{"formula": "Ag2 In3", "sg": "C2/m, #12", "case": "(100) slab, 9.0 Å film", "xc": "rev-vdW-DF2", "work function [eV]": 4.26}
{"formula": "Ca1 Ga2 Pt1", "sg": "Cmcm, #63", "case": "(010) slab, 15.1 Å film", "xc": "r2SCAN+SOC", "work function [eV]": 2.76}
{"formula": "Ge1 Te2 Y3", "sg": "Immm, #71", "case": "(100) slab, 6.3 Å film", "xc": "DFT-LDA", "work function [eV]": 3.61}
{"formula": "Cu1 Ni1 Rh1 Ta1", "sg": "I-4m2, #119", "case": "(100) slab, 5.7 Å film", "xc": "r2SCAN meta-GGA", "work function [eV]": 4.59}
{"formula": "As1 Fe5", "sg": "Cmmm, #65", "case": "(010) slab, 11.8 Å film", "xc": "BEEF-vdW", "work function [eV]": 5.19}
{"formula": "CoAl6Ge2", "sg": "P-62m", "case": "(10-10) surface, 23.0 Å film", "xc": "SOGGA", "work function [eV]": 3.98}
{"formula": "In2 P1 Sb1", "sg": "P2_1/m, #11", "case": "(010) slab, 11.0 Å film", "xc": "r2SCAN meta-GGA", "work function [eV]": 4.27}
{"formula": "HfMoSi4", "sg": "P4/mmm", "case": "(110) surface, 9.1 Å film", "xc": "TM", "work function [eV]": 4.19}
{"formula": "Ge1 Nb1 Pt1", "sg": "P2_1/m, #11", "case": "(010) slab, 5.8 Å film", "xc": "HSE03", "work function [eV]": 4.60}
{"formula": "Ir5 Mo1", "sg": "C2/m, #12", "case": "(110) slab, 10.4 Å film", "xc": "r2SCAN+SOC", "work function [eV]": 5.29}
{"formula": "Hf1 N4 Nb1 Zr2", "sg": "R-3m, #166", "case": "(11-20) slab, 6.4 Å film", "xc": "r2SCAN meta-GGA", "work function [eV]": 3.05}
{"formula": "Hf2 N5 Zr3", "sg": "I4/mmm, #139", "case": "(001) slab, 11.3 Å film", "xc": "DFT (PBEsol)", "remark": "doubtful", "work function [eV]": 2.46}
{"formula": "Ba1 Si2", "sg": "P6/mmm, #191", "case": "(10-11) slab, 14.5 Å film", "xc": "OFR2", "work function [eV]": 2.98}
{"formula": "IrN2", "sg": "P21/c", "case": "(001) surface, 9.3 Å film", "xc": "DFT-LDA", "work function [eV]": 5.17}
{"formula": "Al3 N4 Ti1", "sg": "I4/mmm, #139", "case": "(100) slab, 8.2 Å film", "xc": "HSE03", "work function [eV]": 1.90}
{"formula": "Ru1 Ta1 Ti1 W1", "sg": "P4mm, #99", "case": "(110) slab, 8.9 Å film", "xc": "r2SCAN+rVV10", "work function [eV]": 4.72}
{"formula": "Pd5 Zr3", "sg": "P4/mmm, #123", "case": "(110) slab, 12.2 Å film", "xc": "DFT (PBEsol)", "work function [eV]": 4.12}
{"formula": "Cu1 Ti1 W1", "case": "(100)-oriented slab, about 8 Å thick (on the ordered crystal's own axes)", "xc": "DFT (PBEsol)", "work function [eV]": 3.93}
{"formula": "FePtNi2", "sg": "I-4m2", "case": "(100) surface, 3.6 Å film", "xc": "DFT (PBEsol)", "work function [eV]": 5.04}
{"formula": "Ni5 Pd1", "sg": "P-3m1, #164", "case": "(10-10) slab, 11.0 Å film", "xc": "DFT (PBEsol)", "work function [eV]": 4.96}
{"formula": "Al2 O1 Y4", "sg": "I4/mmm, #139", "case": "(100) slab, 9.1 Å film", "xc": "DFT (PBEsol)", "work function [eV]": 3.02}
{"formula": "Ir1 Sc1 Y1 Zn1", "sg": "F-43m, #216", "case": "(110) slab, 9.5 Å film", "xc": "HSE06 hybrid DFT", "work function [eV]": 3.33}
{"formula": "Ni5 Sc4 Sr1", "sg": "P4/mmm, #123", "case": "(110) slab, 4.5 Å film", "xc": "r2SCAN+rVV10", "work function [eV]": 2.94}
{"formula": "N2 O1 Zr6", "sg": "Pnnm, #58", "case": "(001) slab, 9.7 Å film", "xc": "DFT (PBEsol)", "work function [eV]": 3.06}
{"formula": "HfTa2N", "sg": "P4/nmm", "case": "(100) surface, 8.1 Å film", "xc": "HSE06 hybrid DFT", "work function [eV]": 3.53}
{"formula": "Cu4 La3 O2 P4", "sg": "I4/mmm, #139", "case": "(101) slab, 11.8 Å film", "xc": "r2SCAN meta-GGA", "work function [eV]": 4.18}
{"formula": "Hf1 Sb2", "sg": "I4/mcm, #140", "case": "(101) slab, 11.3 Å film", "xc": "DFT-LDA", "work function [eV]": 4.60}
{"formula": "Al3 Pd1", "sg": "Pnma, #62", "case": "(100) slab, 10.1 Å film", "xc": "r2SCAN+D3(BJ)", "remark": "doubtful: the cells may differ in a second way, such as a distortion that only some of them made, so their differences needn't come from the stated change", "work function [eV]": 4.46}
{"formula": "Ba1 Cu2 Si1", "sg": "P6_3/mmc, #194", "case": "(10-10) slab, 7.2 Å film", "xc": "r2SCAN+SOC", "work function [eV]": 2.67}
{"formula": "layered perovskite Sr2RuO4", "sg": "I4/mmm, #139", "case": "(001) slab, 6.3 Å film", "xc": "HSE06 hybrid DFT", "work function [eV]": 2.96}
{"formula": "Nb1 S6 Sn2", "sg": "P-31m, #162", "case": "free-standing 2D crystal, 3 layers", "xc": "HSE06+D3(BJ)", "remark": "doubtful: the cells may differ in a second way, such as a distortion that only some of them made, so their differences needn't come from the stated change", "work function [eV]": 6.03}
{"formula": "Au1 C2 Si1 V4", "sg": "P-6m2, #187", "case": "(11-20) slab, 4.4 Å film", "xc": "HSE06 hybrid DFT", "work function [eV]": 4.05}